DFT results

* BaPuS3 (Pnma): r2SCAN+rVV10 energy above the ground-state hull 0.0 meV atom⁻¹, cohesion energy 5.15 eV/atom, theoretical density 5.77 g/cm3, energy of formation including the spin-orbit interaction -2.132 eV/atom
* RbPbMnBr5 (C2/c): r2SCAN+U+rVV10 energy above the ground-state hull 74 meV atom⁻¹, theoretical density 4.22 g/cm3, energy of formation including the spin-orbit interaction -1.282 eV/atom